Formula; Symmetry; System; Functional; Remark; Result
orthorhombic Ba₂Y₂O₅; Ima2; Va_Ba× center, barium chemical potential at its upper limit; r²SCAN; -; defect formation energy 7.80 eV
Ag8Al7HfTe16; I-4; -; GGA-PBEsol; the magnetic order is undecided; "highest magnetic moment on any atom 0.39 Bohr magnetons; μ_0M_s 0.01 T; magnitude of the spin polarisation of the Fermi-level density of states 94 %; energy of the lowest non-ferromagnetic order relative to the ferromagnetic state 0.0 meV per magnetic atom"
monoclinic KMgAsO₄; Pc; -; r²SCAN; -; total magnetic moment per atom 0.00 μB per atom
NaBi5Ta4O18; Cm; -; r²SCAN+rVV10; -; calculated energy gap 3.33 eV
cubic Cu₆MnWSe₈; F-43m; -; r²SCAN+rVV10; -; bulk modulus B0 42 GPa
trigonal Zn₃TeSe₂; P3m1; -; the study of doping limits (r²SCAN+rVV10, against HSE06's band edges); -; "p-type doping limit above the VBM -0.78 eV; CBM energy minus n-type Fermi-level pinning energy -0.10 eV"
triclinic CrTe₅; P-1; -; r²SCAN+rVV10; -; total magnetic moment per atom 0.00 μB per atom
BaPd5Si2; Immm; -; r²SCAN; -; "density 8.35 g/cc; energy above the convex hull of competing phases 4 meV atom⁻¹; crystal binding energy relative to isolated atoms 4.69 eV per atom; Fermi-level density of states 0.42 per eV per atom"
monoclinic CrICl₂; C2/m; -; r²SCAN+U+rVV10; -; "G 13 GPa; Young modulus 32 GPa"
(20-21)-oriented hexagonal NbMnGe surface; P-62m; -; r²SCAN; -; surface energy γ 1.94 J/m2
Mg2MnGa3; Cmcm; (112) surface; r²SCAN; on (112), N next to Mg, H to Ga and Mn; "energy barrier for dissociating gaseous NH₃ on the surface (r²SCAN) 0.20 eV; dissociation barrier of adsorbed NH₃ (r2SCAN) 1.21 eV; transition-state (TS) energy for NH₃ splitting at the r2SCAN level 0.199 eV"
tetragonal Y₆Al₃O₂; I4/mmm; -; r²SCAN+rVV10; -; "density 4.19 g/cc; energy above the convex hull of competing phases 112 meV atom⁻¹; crystal binding energy relative to isolated atoms 5.26 eV per atom; Fermi-level density of states 0.40 per eV per atom"
(110)-oriented tetragonal Tb₅Zn₄In surface; P4/mmm; -; r²SCAN; on (110), with the saddle 0.08 eV below the gas; energy barrier for dissociating gaseous NH₃ on the surface (r²SCAN) 0.00 eV
Ag2ZnSiO4; Pc; -; r²SCAN; -; "depth of the in-gap state of the self-trapped hole 1.32 eV; self-trapping energy of the hole polaron 0.53 eV"
hexagonal BaYPd₈B₂; P6/mmm; -; r²SCAN; -; bulk modulus B0 130 GPa
rhombohedral NiHfF₆; R-3; -; r²SCAN+U; -; "G 27 GPa; Young modulus 50 GPa"